Computed values

* TbMg (100)/Sc2Si2O7 (110): r2SCAN+rVV10 (remark: this method failed a lab check: work of separation) work of separation per unit area 1.47 J m⁻²
* Pm-3m YPt3(111) on Pmc21 ScAlN2(100) [wurtzite (11-20)]: r2SCAN+rVV10 with HSE06 band edges (remark: this method failed a lab check: a barrier's change between two metals on one substrate) n-type SBH 2.05 eV, p-type SBH 2.16 eV